Na₂AgPO₄ [I-42m, no. 121] was studied in SevenNet-0 (machine-learned potential), where its lowest optical phonon at the zone centre (negative if imaginary) equals 58.25 cm⁻¹.
Within PET-OMAD-S (machine-learned potential), MgTaRuIr [F-43m] is found to have a bulk modulus of 219 GPa.
A Se-on-Sb substitution in Ga₂Al₂P₃Sb [Pm, no. 6] (substitution level 1/4) was studied in SevenNet-0+D3(BJ) (machine-learned potential), where its substitution energy equals -1.22 eV.
Within LDA, the (010) surface of CoCrP2 [P21/m] (10.7 Å film) is found to have a net magnetic moment of 0.10 μB/atom.
AlPTe₂Se₂ [P1, no. 1] was studied in MACE-MPA-0 (machine-learned potential), where its shear modulus (Hill average) equals 9.68 GPa, its Young's modulus (Hill average) equals 24.72 GPa, its Poisson's ratio (Hill average) equals 0.277, its longitudinal speed of sound in a polycrystal equals 2.749 km/s, its transverse speed of sound in a polycrystal equals 1.526 km/s and its elastic Debye temperature equals 160.4 K.
A P-on-O substitution (site 2 of 3) in CaSeO₃ [P2₁/c, no. 14] (substitution level 1/24) was studied in r2SCAN+rVV10, where its substitution energy equals 5.73 eV.
Within r²SCAN, ThIr₂Ge₂ (thorium iridium germanide) [Cmme, no. 67] is found to have a density of states within about 0.4 eV of the Fermi level of 0.466 states/eV per atom.
A Zn-on-Ga substitution (4-fold site) in Y₂PdGa₂ intermetallic [C2/m, no. 12] (Zn doping level: 8.33%) was studied in vdW-DF-cx, where its density of states within about 0.4 eV of the Fermi level equals 0.756 states/eV per atom.
HfO2 [Pbcn] was studied in r²SCAN, where its formation energy equals -3.78 eV/atom. Experimentally, HfO2 (phase not stated) has a formation enthalpy of -271.5 kcal/mol (298 K).
Ni₃AuC (nickel gold carbide) [R-3m, no. 166] was studied in r²SCAN, where its density of states within about 0.4 eV of the Fermi level equals 0.856 states/eV per atom, its spin polarisation near the Fermi level equals -15.91 % and its largest spin moment on one atom equals 0.286 μB.
Within MS-PBEl, a two-dimensional structure of In₃Ga₃S₂Te₄ [Cm, no. 8] (2-layer) is found to have an electron affinity of 3.88 eV.
Within GGA-PBEsol, an As-on-Mn substitution (5-fold site) in eta-Mn₃N₂ (substitution level 1/24) is found to have a density of states within about 0.4 eV of the Fermi level of 0.634 states/eV per atom, a spin polarisation near the Fermi level of -3.65 %, a net spin moment of the cell of 0.395 μB and a largest spin moment on one atom of 2.714 μB.
A neutral Al vacancy (site 2 of 5) in Y₂CuAl₇ intermetallic [P4mm, no. 99] (30-atom supercell) was studied in r²SCAN, where its mean outward shift of the defect site's first shell of neighbours equals -0.197 Å and its largest shift of a host atom equals 0.424 Å.
Within GGA-PBEsol, the (110) surface of PdAu₂Sn₄ intermetallic [C2/m, no. 12] (11.7-Å-thick slab) (remark: doubtful: this method may have relaxed the cell to another structure than the given one) is found to have a surface energy of 0.88 J/m2.
The (11-20) surface of LaCuS₂ (lanthanum copper sulfide) [P3m1, no. 156] (12.1-Å-thick slab) was studied in GGA-PBEsol, where its surface energy equals 0.53 J/m2.
La₂PbI₂ (lanthanum lead iodide) [P-3m1, no. 164] was studied in optB86b-vdW, where its shear modulus (Hill average) equals 11.03 GPa, its Young's modulus (Hill average) equals 28.15 GPa, its elastic constant C11 equals 46.81 GPa, its elastic constant C12 equals 17.36 GPa, its elastic constant C13 equals 12.52 GPa and its elastic constant C33 equals 23.27 GPa.
Within HSE, Na₁₀Pd₅S₉O [Cm, no. 8] (close dopant pair) is found to have a lattice constant a of 10.37 Å, a lattice constant b of 17.48 Å, a lattice constant c of 10.74 Å and a shortest distance between the two O atoms of 2.712 Å.
A neutral Se vacancy (site 8 of 8) in In₃Ga₅Se₈ (indium gallium selenide) [P3m1, no. 156] (64-atom supercell) was studied in HSE06+D3(BJ), where its calculated widest gap near the Fermi level equals 0.930 eV and its calculated gap between filled and empty levels equals 0.930 eV.
A neutral Ra vacancy in Ra2ZnBi2 [C2/c] (30-atom cell) was studied in HSE, where its calculated widest gap near the Fermi level equals 0.706 eV and its calculated gap between filled and empty levels equals 0.000 eV.
Within GGA-PBEsol, NiPt₃Pd₈Tl₄ intermetallic [I4/mmm, no. 139] is found to have a net magnetic moment of 0.03 μB/atom.
A La-on-Y substitution in YSc₂Al intermetallic [P4/mmm, no. 123] (substitution level 1/8) was studied in r²SCAN, where its substitution energy equals 0.24 eV.
Within BEEF-vdW, the Hf₄CN(100) surface [I4₁md, no. 109] (3.8-Å-thick slab) (remark: doubtful: it includes the strain energy of another functional's geometry) is found to have a surface energy of 2.33 J/m2.
Within HSE, the (101) surface of Fe2Pt5Ni3 [P4/mmm] (10.6 Å film) is found to have a density of states within about 0.2 eV of the Fermi level of 0.347 states/eV per atom, a spin polarisation near the Fermi level of -29.40 % and a largest spin moment on one atom of 3.591 μB.
Within r2SCAN+SOC, CsHg₂GaSe₄ (cesium mercury gallium selenide) [I222, no. 23] is found to have a calculated smallest direct gap of 1.770 eV.
Within mTASK, Mg₁₄NbCu intermetallic [P-6m2, no. 187] is found to have a density of states within about 0.4 eV of the Fermi level of 0.368 states/eV per atom.
Co substituting for Cu in Ni2CuIn2 [P-3m1] (1 in 6) was studied in HISS (remark: doubtful), where its net spin moment of the cell equals 2.382 μB.
Within LDA, Mo₄InGeC₂ [P-6m2, no. 187] is found to have a density of states within about 0.4 eV of the Fermi level of 0.585 states/eV per atom.
Within r²SCAN, a Mn-on-Ru substitution (site 4 of 4) in Ru₇Rh intermetallic [P-6m2, no. 187] (Mn doping level: 14.3%) is found to have a lattice constant a of 2.689 Å, a lattice constant c of 16.91 Å, a mean distance from the doped site to its 12 nearest neighbours of 2.606 Å and a change in volume per atom of -2.525 %.
Within MGGAC, Y₃Sc₂InN₆ (yttrium scandium indium nitride) [Cm, no. 8] is found to have a calculated widest gap near the Fermi level of 1.246 eV and a calculated gap between filled and empty levels of 1.246 eV.
the pyrite-type PdSe₂(001) surface (6.2-Å-thick slab) was studied in r²SCAN, where its electron affinity equals 5.22 eV. When PdSe2 (Pbca) is measured, the electron affinity is 4.35 eV (nanostructure, 10.5 nm thick nanosheet).
Within HSE, the (0001) surface of Y2Ga3Al3 [R-3m] (9.3 Å film) is found to have a calculated band gap of 0.00 eV.
A Ga-on-Ge substitution in CuInGeO₄ [Cc, no. 9] (substitution level 1/4) was studied in vdW-DF2, where its net spin moment of the cell equals 1 μB and its largest spin moment on one atom equals 0.254 μB.